Relaxed structures from a DFT study of the gas-phase protolysis Ru(acac)2(CO)2 + HCl → Ru(acac)Cl(CO)2 + Hacac; Hacac: acetylacetone (enol), acac: acetylacetonate

They can include metastable forms and fragments. Learned potentials proposed many of the starting structures.

The products' complex (12 C, 1 Cl, 15 H, 6 O and 1 Ru atoms, singlet), relaxed in ωB97X-D3(BJ):
35
pbc="F F F"
Ru 1.356 -0.808 -1.461
C 2.152 2.606 -0.746
H 2.214 3.694 -0.623
H 2.171 2.34 -1.815
H 3.022 2.135 -0.262
C 0.899 2.047 -0.149
O 0.663 0.808 -0.212
C -0.04 2.908 0.504
H 0.176 3.973 0.574
C -1.232 2.435 1.007
C -2.259 3.309 1.652
H -3.198 3.246 1.081
H -1.928 4.354 1.698
H -2.466 2.941 2.669
O -1.578 1.162 0.957
C -2.84 -1.87 -0.964
H -3.382 -2.474 -0.225
H -3.255 -0.85 -0.978
H -2.981 -2.294 -1.97
C -1.361 -1.781 -0.671
O -0.684 -1.166 -1.548
C -0.863 -2.341 0.523
H -1.584 -2.827 1.18
C 0.48 -2.348 0.938
C 0.842 -3.016 2.244
H 1.53 -3.851 2.039
H 1.382 -2.296 2.878
H -0.037 -3.393 2.782
O 1.471 -1.845 0.319
C 3.183 -0.412 -1.411
O 4.3 -0.178 -1.394
C 1.703 -2.272 -2.539
O 1.895 -3.168 -3.217
Cl 1.085 0.56 -3.364
H -0.837 0.673 0.506

The reactants' complex (12 C, 1 Cl, 15 H, 6 O and 1 Ru atoms, singlet), relaxed in ωB97X-D3(BJ):
35
pbc="F F F"
Ru 0.409 0.026 -1.43
C 1.016 1.942 2.439
H 0.56 2.828 2.899
H 2.111 2.049 2.446
H 0.778 1.05 3.038
C 0.543 1.73 1.022
O 0.999 0.676 0.452
C -0.32 2.663 0.441
H -0.619 3.504 1.066
C -0.829 2.647 -0.878
C -1.745 3.765 -1.316
H -2.752 3.347 -1.475
H -1.398 4.162 -2.281
H -1.805 4.576 -0.579
O -0.605 1.777 -1.769
C 1.758 -3.781 0.089
H 1.255 -4.59 0.634
H 2.158 -4.161 -0.862
H 2.607 -3.411 0.685
C 0.84 -2.617 -0.188
O 1.347 -1.722 -0.938
C -0.446 -2.603 0.386
H -0.709 -3.457 1.01
C -1.422 -1.604 0.234
C -2.755 -1.761 0.926
H -2.933 -0.878 1.558
H -3.551 -1.785 0.166
H -2.808 -2.669 1.54
O -1.309 -0.541 -0.455
C 1.986 0.673 -2.232
O 2.944 1.072 -2.704
C -0.194 -0.673 -3.063
O -0.575 -1.107 -4.046
Cl 3.21 -0.854 1.938
H 2.255 -0.274 1.249
